Computed values

According to r²SCAN+rVV10, orthorhombic IrBi₂ (Pnnm) has a plasma frequency of 4.01 eV, a rms Fermi velocity of 6.56 ×10⁵ m/s, a resistivity times mean free path of 20.9 ×10⁻¹⁶ Ω m², a lowest plasma frequency of 3.43 eV, a highest plasma frequency of 4.45 eV and a resistivity times mean free path along best axis of 16.7 ×10⁻¹⁶ Ω m².
According to r²SCAN, orthorhombic Y₅Mg₄Pt₂ (Pbam) has a plasma frequency of 2.32 eV, a rms Fermi velocity of 2.38 ×10⁵ m/s, a resistivity times mean free path of 23.7 ×10⁻¹⁶ Ω m², a lowest plasma frequency of 1.82 eV, a highest plasma frequency of 2.86 eV and a resistivity times mean free path along best axis of 18.0 ×10⁻¹⁶ Ω m².
According to r²SCAN, cubic Mn₂AuS₄ (Fd3̄m) has a plasma frequency of 1.88 eV, a rms Fermi velocity of 2.44 ×10⁵ m/s, a resistivity times mean free path of 38.6 ×10⁻¹⁶ Ω m² and a spin polarisation of current of 100 %.
According to r²SCAN, orthorhombic ordered Sr₀.₂₅Ca₀.₇₅ (Pmm2) has a plasma frequency of 1.53 eV, a rms Fermi velocity of 3.14 ×10⁵ m/s, a resistivity times mean free path of 71.3 ×10⁻¹⁶ Ω m², a lowest plasma frequency of 1.39 eV, a highest plasma frequency of 1.74 eV and a resistivity times mean free path along best axis of 55.2 ×10⁻¹⁶ Ω m².